[DD-PBE0] Cl dopant at the O site of amorphous Ga-Zn-O with cation ratio Ga:Zn = 5:1, for EF at the conduction band minimum and ½Cl₂ and ½O₂ reservoirs, at the oxygen site formerly bound to gallium at 1.79, 1.88 and 1.91 Å (remark: a learned potential made the glass; not checked against measurements; one site in one model; the ion has left its site, so it's more like an interstitial near a neutral vacancy): E_f (q = -1) = 1.54 eV